Simulation summary

PET-MAD-S 1.6 (machine-learned potential) predicts that CMoNZr (No. 160) (remark: without LO-TO splitting) has a highest phonon wavenumber at q = 0 (without LO–TO splitting) of 621 cm^-1.
MACE-MPA-0 (machine-learned potential) predicts that CdPb5Se3Te3 (No. 156) (remark: without LO-TO splitting) has a highest phonon wavenumber at q = 0 (without LO–TO splitting) of 158 cm^-1.
PET-OMAD-S (machine-learned potential) gives AsI6InK2 (No. 146) (remark: without LO-TO splitting) a highest phonon wavenumber at q = 0 (without LO–TO splitting) of 132 cm^-1.
HSE predicts that AlNO8Sc4Si (No. 14) (remark: without LO-TO splitting) has a highest phonon wavenumber at q = 0 (without LO–TO splitting) of 1066 cm^-1.
r²SCAN gives KInPo (P21/m) (remark: without LO-TO splitting) a highest phonon wavenumber at q = 0 (without LO–TO splitting) of 173 cm^-1.
MACE-MPA-0 (machine-learned potential) gives AlCoCuRu (No. 99) (remark: without LO-TO splitting) a highest phonon wavenumber at q = 0 (without LO–TO splitting) of 292 cm^-1.
GGA-PBEsol predicts that CoNiTaTi (No. 216) (remark: without LO-TO splitting) has a highest phonon wavenumber at q = 0 (without LO–TO splitting) of 239 cm^-1.
MACE-MPA-0+D3(BJ) (machine-learned potential) predicts that NbOBr2I (C2) (remark: without LO-TO splitting) has a highest phonon wavenumber at q = 0 (without LO–TO splitting) of 596 cm^-1.
r²SCAN predicts that half-Heusler MgCuSb (F-43m) (+3% biaxial strain in the (001) plane) (remark: without LO-TO splitting) has a highest phonon wavenumber at q = 0 (without LO–TO splitting) of 229 cm^-1.
MACE-MPA-0 (machine-learned potential) gives MnNbPd6 (No. 123) (remark: without LO-TO splitting) a highest phonon wavenumber at q = 0 (without LO–TO splitting) of 205 cm^-1.
GGA-PBEsol predicts that C4Si3Ta (No. 38) (remark: without LO-TO splitting) has a highest phonon wavenumber at q = 0 (without LO–TO splitting) of 812 cm^-1.
GGA-PBEsol predicts that CsO4RbW (No. 82) (remark: without LO-TO splitting) has a highest phonon wavenumber at q = 0 (without LO–TO splitting) of 916 cm^-1.